Simulation summary

At the r2SCAN+rVV10 level, the V_Se^{×} defect (site 1 of 5) in trigonal In4Ga4S3Se5 [P3m1] (48-atom supercell, elemental reference states) (remark: doubtful: it includes the strain energy of another functional's geometry) shows a ΔEf of 1.99 eV.
At the GGA-PBEsol level, the Bi_Sb defect in orthorhombic YbCuSb [Cmc2_1] (substitution level 1/8) (remark: doubtful) shows a density of states N(E) averaged over approximately EF ± 0.4 eV of 3.772 states/eV per atom.
At the optB88-vdW level, the (100) tetragonal Pd7InSb2 surface [I4/mmm] (8.0-Å-thick slab) shows an electron work function of 4.58 eV.
At the GGA-PBEsol level, a (11-20) film of MgCN2 (about 8 Å thick) shows an electron affinity of 1.83 eV.
At the GGA-PBEsol level, monoclinic Pd7Pb8 [P2/m] shows a density of states N(E) averaged over approximately EF ± 0.4 eV of 0.484 states/eV per atom.
At the LAK level, C substituting for N (next to 2 Mg and 4 Zr) in MgZr4N5 [I4/m] (1 in 15) shows a density of states N(E) averaged over approximately EF ± 0.4 eV of 0.216 states/eV per atom.
At the r²SCAN level, the (010) monoclinic Ti4W surface [P2_1/m] (9.1-Å-thick slab) shows an average nearest-neighbor distance ⟨dNN⟩ of 2.613 angstrom, a distance between the top and bottom atomic planes of the slab of 7.434 angstrom and a minimum atomic pair distance r_min of 2.520 angstrom.
At the HSE level, a neutral Fe vacancy in K2FeGeTe4 [I-42m] (32-atom cell) shows a M_tot per cell of 14 μB and a largest atomic spin magnetic moment of 3.752 μB.
At the HSE level, Sr2MnAsO6 [I4/m] shows a theoretical max. energy gap near EF of 1.750 eV, a theoretical gap between the highest occupied and lowest unoccupied levels of 1.750 eV and a largest atomic spin magnetic moment of 3.448 μB.
At the SevenNet-l3i5 (machine-learned potential) level, a neutral Nb vacancy (site 1 of 2) in Nb4GeSe8 [P-1] (26-atom cell, from the pure elements) (remark: doubtful: it includes the strain energy of another functional's geometry) shows a ΔEf of 3.76 eV.
According to MACE-MPA-0 (machine-learned potential), tetragonal Sr2AgSbO6 [I4/m] has a formation energy per atom of -1.85 eV per atom.
According to PET-MAD-S 1.6 (machine-learned potential), the Nb_Ta defect (site 3 of 3) in monoclinic Ta5Mo3 [C2/m] (substitution level 1/15) has an energy of substitution of 0.12 eV.
At the GGA-PBEsol level, Bi substituting for Sb in RbKNaSb [F-43m] (1 in 8) shows an energy of substitution of 0.12 eV.
At the r²SCAN level, the (001) orthorhombic LuSn2 surface [Cmcm] (10.6-Å-thick slab) shows an electron work function of 3.99 eV.
According to SG4, a (001) slab of monoclinic potassium iododichloride (KICl2) [C2/c] (17.3-Å-thick slab) has an electron affinity of 3.77 eV.
At the r2SCAN+rVV10 level, the W_Sn defect in stannite Cu2HgSnTe4 (substitution level 1/4) shows an energy of substitution of 2.45 eV.
According to rVV10, the Fe_Sb defect (site 2 of 2) in rhombohedral GST-124 (GeSb2Te4) [R3m] (substitution level 1/8) (remark: doubtful: the moment doesn't fit the electron count, so bands are partly filled on this k-mesh) has a M_tot per cell of 3.934 μB and a largest atomic spin magnetic moment of 3.223 μB.
At the HSE12 level, a thin (101)-oriented layer of CoAu5 (thickness ≈ 11 Å, indexed as {331} in the underlying cubic cell, Ni substituted for the outermost Au) shows a magnetic moment per atom of 0.54 μB per atom.
At the HSE level, the Mo_Mg defect in orthorhombic magnesium silicon nitride [Pna2_1] (substitution level 1/8) shows a theoretical max. energy gap near EF of 1.958 eV, a theoretical gap between the highest occupied and lowest unoccupied levels of 1.867 eV, a M_tot per cell of 2 μB and a largest atomic spin magnetic moment of 1.148 μB. Measurements on undoped MgSiN2 (Pna21) find a band gap of 5.6 eV (X-ray emission and absorption).
At the HSE03 level, the (100) monoclinic Fe2Pd8Sb surface [C2/m] (20.0-Å-thick slab) shows a magnetic moment per atom of 0.75 μB per atom.
At the TPSS level, Ge substituting for Au in NbAu2 [P6/mmm] (1 in 18) shows a density of states N(E) averaged over approximately EF ± 0.4 eV of 0.584 states/eV per atom.
According to r2SCAN+rVV10, rhombohedral Sc2Ge2Te5 [R3m] has a lattice parameter along the a axis of 4.083 angstrom and a cell length c of 54.24 angstrom.
At the r²SCAN level, orthorhombic NiPt3Ag2Cu2Al8 [Fmm2] shows an average distance between Ni and its 12 nearest neighbours of 2.729 angstrom.
According to MACE-MPA-0 (machine-learned potential), VFe8 [I4/mmm] has an incompressibility of 197 GPa.